DFT results

We ran r²SCAN+rVV10 on an I atom (bonded to 2 Ni of the surface) of reacted TiI4 (split into I2Ti (on Ni and Si), I (on Si) and I (on Ni)) on bare NiSi(010), in the setting Pnma, whose b is the shortest axis (coverage 0.89 per nm²) (remark: the thin slab distorts; the surface is metastable, as it has a lower form; other products may be lower) and found that its d_min(I_ads–Ni_surf) is 2.58 angstrom, its longest I–Ni bond length to the surface is 2.64 angstrom and its height above the topmost non-hydrogen atom of the adsorbate-free surface is 2.3 angstrom.